Simulation summary

With r2SCAN meta-GGA, we obtain for a Ni-for-Au substitution (site 2 of 3) in Au₄Ga₃Y₂Zn (space group C222) (1 in 12) a lattice parameter a of 6.060 Å, a lattice parameter b of 6.033 Å, a c-axis length of 10.52 Å, an average of the 4 shortest interatomic distances from the doping site of 2.390 Å and a ΔV/V (per-atom volumes) of -1.520 %.
With HSE06 hybrid DFT, we obtain for Ba2GeNAs (space group P21/m) a lattice parameter a of 7.064 Å, a lattice parameter b of 4.170 Å, a c-axis length of 9.645 Å, a crystallographic density Dx of 5.414 g/cm³, a nearest-neighbor distance averaged over all atoms of 2.417 Å and a conventional-cell β of 109.6 deg.
Calculations on Au (space group R-3m) with r2SCAN meta-GGA yield a lattice parameter a of 2.890 Å, a c-axis length of 21.85 Å, a crystallographic density Dx of 18.63 g/cm³, a nearest-neighbor distance averaged over all atoms of 2.890 Å and a minimum atomic pair distance r_min of 2.890 Å. In experiments on Au (Fm-3m), the density is 19.32 g/cm³ (cast).
Calculations on Ga₁₁Ti₅ (space group P4mm) with r2SCAN meta-GGA yield a lattice parameter a of 3.862 Å and a c-axis length of 16.52 Å.
Calculations on RhCoPt2 (space group R-3m) with DFT (PBEsol) yield a lattice parameter a of 2.700 Å, a c-axis length of 26.01 Å, a crystallographic density Dx of 16.75 g/cm³, a nearest-neighbor distance averaged over all atoms of 2.620 Å and a minimum atomic pair distance r_min of 2.594 Å.
Calculations on Pb substituting for Sn (site 4 of 4) in Sn4PtS9Se (space group Cm) (25% Pb) with HSE06+D3 yield a lattice parameter a of 22.31 Å, a lattice parameter b of 3.669 Å, a c-axis length of 8.772 Å, an average of the 6 shortest interatomic distances from the doping site of 2.640 Å and a ΔV/V (per-atom volumes) of 1.122 %.
With r2SCAN meta-GGA, we obtain for O substituting for N (next to 3 Ga and 3 Sc) in Sc3InGa2N6 (space group Pm) (1 in 12) a lattice parameter a of 4.510 Å, a lattice parameter b of 4.502 Å, a c-axis length of 6.927 Å, an average of the 6 shortest interatomic distances from the doping site of 2.281 Å and a ΔV/V (per-atom volumes) of 0.477 %.
With r2SCAN meta-GGA, we obtain for a Cu-for-Ni substitution in InNi₄Pd (space group F-43m) (25% Cu) a lattice parameter a of 6.753 Å, an average of the 6 shortest interatomic distances from the doping site of 2.388 Å and a ΔV/V (per-atom volumes) of 1.711 %.